| Compound | Symmetry | Case | Method | Lattice thermal conductivity along the most conductive direction at room temperature (BTE, r2SCAN) [W m-1 K-1] | Mean κ_lat at room temperature with no phonon–isotope scattering (r2SCAN phonon BTE) [W m-1 K-1] | Four-phonon (4ph) share of scattering among the phonons responsible for heat transport at room temperature from the Peierls–Boltzmann equation in r2SCAN [%] | Phonon MFP at 50% of cumulative κ_L at room temperature from the Boltzmann transport equation with r2SCAN [nm] |
|---|---|---|---|---|---|---|---|
| Zn3PI3 | P31 | temperature: 300 | r2SCAN+rVV10 | 1.33 | 1.29 | 13 | 33.0 |